DD-r2SCAN predicts that the vacancy-Ga pair (Vac$_\text{In}$–Ga$_\text{Zn}$) in monoclinic InGaZnO$_{4}$ in P2/m (cation-ordered structure, In site coordinated by 6 O, average distance 2.19 Å, total magnetic moment 2 μB for q = +2 and 1 μB for q = +1) (remark: the same atoms are lower as another defect) has a (2+/1+) charge transition level above the VBM of 1.28 eV and a (2+/1+) charge transition level below the CBM of 2.81 eV.
RPBE//r2SCAN+rVV10 gives the pristine Ta(110) surface (A = 0.92 nm² per surface cell) a vacuum level relative to the Fermi level of 4.63 eV.
ωB97M-V/C-PCM//B3LYP-D4 predicts that the aqueous cleavage of the Si-H bond of Si(SiH3)3-H (a cluster model of silicon) by water (1 further explicit water, in pure water, direct path with no adduct) (remark: this method missed its lab check) has a ΔG‡(25 °C, largest rise from reactants or any earlier minimum) of 178.8 kJ/mol and a per-bond log10 TST rate (rate in s⁻¹) in water alone at T = 25 °C of -18.5.
PBEsol ΔSCF on r2SCAN+rVV10 geometries predicts that a surface Hf atom (bonded to 6 O, and to Cl of the adsorbate; 1.3 Å below the adsorbate-free surface's top heavy atom; one of 4 alike) beside the adsorbed product of the step ZrCl4 → ZrCl3* + Cl* on clean ($\bar{1}$11)-oriented monoclinic HfO$_{2}$ surface (0.76 nm⁻² coverage) (remark: its lab check passed, but had no case like this; its calibration, in a metal, may not carry over; the product may have lower forms; less sure for a transition metal in a compound) has a Hf 4f7/2 binding energy (referenced to the vacuum level of the adsorbate-free surface, calibrated to one measured line) of 21.39 eV.
PBEsol on HSE06 geometries predicts that the H-Zr pair (H$_\text{i}$–Zr$_\text{La}$) in hexagonal La$_{2}$O$_{3}$ in P$\bar{3}$m1 (charge +1, spin 1/2, about C1 symmetry, nucleus: O with 1 H at 1.02 Å and 5 La at 2.47 to 2.94 Å, 1.02 Å from the atom with the most spin) (remark: this charge is never the stable one) has an isotropic hyperfine parameter a for ¹⁷O of -107 MHz, a ¹⁷O anisotropic HFCC A$_{aniso}$ (A∥ = A$_{iso}$ + 2A_aniso) of -14.7 MHz, a quadrupolar coupling constant χ of oxygen-17 of -5.67 MHz and a Voronoi atomic spin population ρ of 0.091 electrons.
RPBE//rev-vdW-DF2 gives WOF* on Si-terminated tetragonal WSi$_{2}$(112) with O* preadsorbed at 9.6 nm⁻² (lateral cell area: 1.24 nm²) (remark: the same calculation in rev-vdW-DF2 missed its lab check on clean surfaces; the surface itself rearranges; the layer rearranges into a higher form than its reference, and a lower one may exist; the layer has a lower arrangement that the search missed; the search may have missed a lower arrangement of the layer; may include a further rebuilding of the surface) an E$_{ads}$ (negative if bound) of -4.62 eV.
r2SCAN+rVV10 gives the band of the bend of NH bonded to Al and Hf (mixed with the Al-N stretch of NH2 bonded to Al; the higher in wavenumber of 2 such; one mode per cell) at the reacting site after the step N-H* + N-Hf(NH2)3* → (N)2Hf(NH2)2* + NH3 (earlier: HfCl4 binds at N-H and loses Cl as HCl, then NH3 replaces the grafted group's Cl with NH2, releasing HCl (three times)) on AlN(10$\bar{1}$0) surface with each top-layer Al capped by one NH$_{2}$ and each top-layer N by one H (A$_{cell}$ = 0.9 nm²) (remark: not checked against measurements; the product may have lower forms) an infrared intensity I$_{⊥}$ (per cell, field perpendicular to the surface plane) of 12 km/mol.
r2SCAN gives AlAs (space group F-43m) doped with Te to 1.4×10²¹ cm⁻³ (6.25% substitution of As) (periodic charge-neutral doping, pristine r2SCAN lattice constants, SOC not included) (remark: the same calculation in HSE06 missed its lab check) an optical effective mass m*$_{opt}$ from rigidly filling the undoped host's conduction band with as many electrons of 0.440 m0 and an unscreened plasma energy of the undoped host in the rigid-band approximation at the same electron concentration of 2.07 eV.
optB88-vdW//rev-vdW-DF2 predicts that RhCl₃* → RhCl₂* + Cl* on Rh(111) precovered with 9.9 O/nm² (A = 1.01 nm²) (remark: the same calculation in rev-vdW-DF2 missed its lab check on clean surfaces' barriers; the layer rearranges into a higher form than its reference, and a lower one may exist; the search may have missed a lower arrangement of the layer; the clean surface's value is doubtful) has an E$_{TS}$(covered) − E$_{TS}$(clean), both relative to the gas phase of 2.71 eV.
r2SCAN+rVV10 predicts that the reaction Si-H* + Y(MeCp)3 → Si-Y(MeCp)2* + MeCpH (ligand exchange on a hydrogen-ended surface) on Si(100)-2×1 fully terminated by H–Si–Si–H dimers (lateral cell size 1.18 nm²) (remark: its k-points omit Γ, so the gap may be too wide) has a lowest unoccupied orbital energy of the slab on the vacuum scale after the step, once any gaseous product has left of -2.63 eV.
HSE06 on r2SCAN geometries predicts that an In atom (bonded to 6 O; 3.62 Å from the defect) at interstitial H (charge -1; as H on metal; nearest metals Ga at 1.6 Å, In at 2.0 Å, In at 3.3 Å, Ga at 3.4 Å and Ga at 3.5 Å) in In-Ga-O in the amorphous phase (In:Ga at. ratio 1:5) (remark: such values missed their lab check, which had only other elements; a learned potential made the glass; usually not the lowest form at this charge) has a quadrupole coupling constant C_Q of ¹¹⁵In of 129 MHz.
r2SCAN predicts that oxygen interstitial defect in a-In-Ga-O, In/Ga = 3/1 (where, in charge state 0, a peroxide bond joins an O lying 2.04 Å from Ga and 2.14 Å from In to an O lying 2.16, 2.32 and 2.40 Å from three In atoms) (remark: a learned potential made the glass; not checked against measurements, and a related check on crystals missed; a single hole may be bound too weakly; one site in one model; includes a lasting rearrangement of the glass) has a (0/1−) charge transition level below the CBM of 0.17 eV and a (0/1−) charge transition level above the VBM of 1.15 eV.
r2SCAN-D4//ωB97X-D3(BJ) gives the gas-phase dissociative ionization e⁻ + Ti(vinyl)(NMe2)3 → Ti(vinyl)(NMe2)2⁺ + NMe2 + 2 e⁻ (remark: not checked against measurements) a thermodynamic threshold (T = 0 K) of 8.95 eV.
rev-vdW-DF2//r2SCAN+rVV10 predicts that a neutral S atom on Si's site in clean Si(001)-2x1, Sb top layer (lateral cell area of 2.36 nm²) (remark: r2SCAN+rVV10 missed its lab check; may include the trapping of the dopant's carrier; the dopant has lost some of that site's bonds) has an energy change on moving the atom from the ninth to the fourth layer, between dimer rows of 0.06 eV.
HSE06 predicts that the O-Al pair (O$_\text{N}$–Al$_\text{Si}$) in sinoite (Si$_{2}$N$_{2}$O) (charge -1, spin 1/2, about C1 symmetry, nucleus: O with 1 Si at 1.59 Å and 1 Al at 1.74 Å, part of the defect, 2.73 Å from the atom with the most spin) (remark: this charge is never the stable one) has an isotropic hyperfine parameter a for ¹⁷O of 0.34 MHz, a ¹⁷O anisotropic HFCC A$_{aniso}$ (A∥ = A$_{iso}$ + 2A_aniso) of -0.17 MHz, a quadrupolar coupling constant χ of oxygen-17 of -3.31 MHz, an EFG asymmetry (V$_{xx}$ − V$_{yy}$)/V$_{zz}$ of 0.56 and a Voronoi atomic spin population ρ of 0.000 electrons.
CCSD(T)//ωB97X-D3(BJ) predicts that the gas-phase dissociative ionization e⁻ + Nb(vinyl)F4 → NbF4⁺ + C2H3 + 2 e⁻ (remark: not checked against measurements) has a thermodynamic threshold (T = 0 K) of 10.97 eV.
RPBE//rev-vdW-DF2 predicts that HI_ads + O_ads -> OH_ads + I_ads on Mo$_{5}$Si$_{3}$(110) (Si-terminated) has an E$_{act}$ vs. separately adsorbed reactants of 0.29 eV.
DD-PBE0 predicts that one H sitting in an O vacancy of amorphous In-Al oxide having In:Al = 2:1 (site average) (remark: a learned potential made the glass; not checked against measurements; leaves out levels buried in the valence band, so may be too shallow; some of its traps are shallow in r2SCAN, and may ionise in a larger cell) has an occupied Kohn–Sham defect level relative to the CBM, q = -1 of -1.86 eV.
r2SCAN molecular dynamics gives a recoiling N atom in BN in F-43m (bonded to 4 B, 184-atom cell at 0 K, kicked along [0.17 -1 0.01], 48° from pointing at a bonded neighbour, on a line that passes 0.6 Å from the N atom 3.6 Å ahead, one trajectory after a recoil of 29.7 eV) a PKA kinetic energy at t = 26.17 fs of 0.29 eV, a PKA kinetic energy at t = 40.4 fs of 0.58 eV, a PKA kinetic energy at t = 58.54 fs of 0.28 eV, a PKA kinetic energy at t = 88.59 fs of 0.12 eV and a PKA kinetic energy at t = 130.35 fs of 0.31 eV.
r2SCAN predicts that an O atom (bonded to 1 In and 2 Ga at 1.81 to 2.12 Å) in amorphous InGaZnO_x (In/Ga/Zn molar ratio 1/4/1) (melt-quench model no. 8, without defects) (remark: such values missed their lab check; a learned potential made the glass) has a ¹⁷O quadrupole coupling constant (C_Q) of 5.25 MHz and an electric-field-gradient (EFG) asymmetry η of 0.56.
PBEsol gives Nb_5/TiN(111)-Ti (clean surface, Ti-terminated) (prior to any reaction with the substrate) (remark: the same calculation in r2SCAN+rVV10 missed its lab check; includes a change of the slab's own moment; the slab's magnetism may be an artefact) an E(heaped or upright) − E(flat-lying) of 1.01 eV.
r2SCAN+rVV10 predicts that the reaction O-H* + AlCl3 → O-AlCl2* + HCl (first ligand exchange) on hydroxylated α-Al$_{2}$O$_{3}$(0001) (5.1 terminal OH nm⁻², 5.1 bridging OH nm⁻²) (lateral cell size 1.37 nm²) (remark: not checked against measurements; includes a rearrangement of the surface; other bonds change too) has an adsorption energy E$_{ads}$ of the reactant (negative = exothermic) of -2.71 eV.
r2SCAN+rVV10 gives a single Br atom interacting with a perfect free-standing monolayer of 1H-WSe$_{2}$ (at the penetration transition state) (remark: bonds of the sheet break open; new bonds form within the sheet) an out-of-plane distance from the sheet's midplane of 1.30 Å, a Bader charge on Br of -0.37 e, an atomic magnetic moment of Br, integrated over the PAW sphere of 0.10 μ_B, a shortest distance between the guest Br and the Se atoms of the sheet of 2.48 Å, a shortest distance between the guest Br and the W atoms of the sheet of 2.57 Å and a largest atomic shift in the 2D host lattice of 1.49 Å.
PBEsol gives polar Pca2₁ HfO$_{2}$ with cation-site La and anion-site H fractions of 6.25% and 3.12% respectively (zero external stress, one Hf$_{30}$La$_{2}$O$_{62}$H$_{2}$ SQS supercell, one domain, index 1 for the long axis and 3 for the polar axis, pointing along P relative to fluorite) (remark: not checked against measurements) an elastic constant C$_{11}$ of 357 GPa, an elastic constant C$_{22}$ of 370 GPa, an elastic constant C$_{33}$ of 363 GPa, an elastic constant C$_{23}$ of 127 GPa, an elastic constant C$_{13}$ of 111 GPa and an elastic constant C$_{12}$ of 143 GPa.
LDA gives a bilayer of GaSe-type Ga2SSe (S-Ga-Ga-Se from the bottom) on HfS2 in AbC BccB stacking (stacking notation starts at the bottom, capitals mark anions, common in-plane lattice imposed on the layers) (remark: not checked against measurements) an energy relative to AbC AbbA stacking of 19.99 meV per unit cell, a vertical separation between the closest atomic planes of neighboring layers of 3.006 Å, an electrostatic potential difference (vacuum above minus vacuum below) of 232.6 mV, a rigid-layer shear (C) mode frequency of 11.7 1/cm and a rigid-layer LBM frequency of 29.4 1/cm.
rev-vdW-DF2 gives the band of the bend of OH bonded to Hf and Si (one mode per cell) at the reacting site after the step O-HfBr3* + H2O → O-HfBr2(OH)* + HBr (earlier: HfBr4 binds at O-H and loses Br as HBr) on α-cristobalite SiO2(101) with 4.9 single silanols per nm² (1.6 nm² cell) (remark: such values missed their lab check in r2SCAN+rVV10; the product may have lower forms) a band position (harmonic approximation) of 955 1/cm.
HSE06 gives O on N's site with added H near the interface of Si3N4 on the polar faces of GaN (6.0 Å inside GaN from interface 2, Si$_{3}$N$_{4}$/GaN on the (000$\bar{1}$) N face) (remark: one site in one model) a net spin moment, q = +1 of 1 μ_B and a Hirshfeld spin population of the most spin-polarized atom, Ga, charge state +1 of 0.30 μ_B.
r2SCAN+rVV10 predicts that a substrate-free Hf$_{0.5}$Zr$_{0.5}$O$_{2}$ film 8 cation layers thick, cut parallel to the (101) plane of the monoclinic P21/c crystal (alternating planes of hafnium and zirconium, uptake of 2 H$_{2}$O per 41 Å² cell on each face) (remark: not checked against measurements; sensitive to the arrangement of H; the k-mesh can miss a band edge) has an EA (bulk band edge, mean of both faces) of 2.84 eV.
HSE06 on r2SCAN geometries gives the Se recoil in WSe$_{2}$ (2H, atom with 3 W neighbours, 150-atom supercell, 0 K, lattice constants from r2SCAN+rVV10, PKA direction ≈3° from [0001], 47° from the direction to a bonded neighbour, path passing 0.2 Å from the Se atom 3.3 Å along it, one MD run with a 42.8 eV PKA) (remark: not checked against measurements) a maximum potential energy along the trajectory relative to the perfect crystal of 33.43 eV.
RPBE predicts that the Br–vacancy complex in cubic Ni in Fm$\bar{3}$m (FM state, Br 12-fold coordinated to Ni) (remark: not checked against measurements; the small cell strains the interstitial, raising its energy) has an interstitial Br–vacancy binding energy without zero-point correction (positive = attractive) of 4.84 eV and a vacancy trapping energy of interstitial bromine with zero-point correction (positive when trapping is favorable) of 4.87 eV.
PBEsol ΔSCF on r2SCAN+rVV10 geometries predicts that a W atom (bonded to 6 C, and to Ga of the surface) of intact adsorbed W(CO)6 on bare GaN(10$\bar{1}$0) surface (1.01 nm⁻² coverage) (remark: its lab check passed, but had no case like this; its calibration, in a metal, may not carry over; at best metastable, as a reacted form is lower; less sure for a transition metal in a compound) has a W 4f7/2 binding energy (referenced to the vacuum level of the adsorbate-free surface, calibrated to one measured line) of 37.12 eV.
HSE06 gives Ga on Sn's site next to In on Sn's site in rutile SnO2 in P42/mnm (charge -1, spin 1/2, about Cs symmetry) a net spin magnetization summed over all Ga sites of -0.01 electrons, a net spin magnetization summed over all In sites of 0.00 electrons, a net spin magnetization summed over all O sites of 1.02 electrons and a net spin magnetization summed over all Sn sites of -0.01 electrons.